[r2SCAN+rVV10] clean (111) surface of copper, reaction [C4H9S]* + SiH3(NSi2H6) → NSi2H6* + [C4H9S]SiH3 at a full inhibitor layer of butanethiol (bound by BuSH → C4H9S* + ½ H2; 6.1 per nm²), less one molecule per cell,, in-plane cell area 1.48 nm² (remark: an unconfirmed saddle; other bonds change too): q_Bader of the reacting Cu atom at the transition state = 0.28 e, q_Bader of the reacting S atom at the transition state = -0.69 e, q_Bader of the reacting Si atom at the transition state = 2.03 e, q_Bader of the reacting N atom at the transition state = -2.19 e